crystal & system & method & remark & quadrupole coupling C_Q of ⁶⁷Zn [MHz] \\
\hline
reduced-density amorphous InGaZnO$_4$ (ρ = 5.53 g cm⁻³) & Zn atom (bonded to 4 O; 3.53 Å from the defect) at an O vacancy (charge +2; the missing O was bonded to 1 In, 1 Ga and 1 Zn; nearest metals Zn at 2.4 Å, In at 2.5 Å, Ga at 2.7 Å, Zn at 3.0 Å and In at 3.2 Å) & LAK on r2SCAN geometries & such values missed their lab check; a learned potential made the glass & 29.3 \\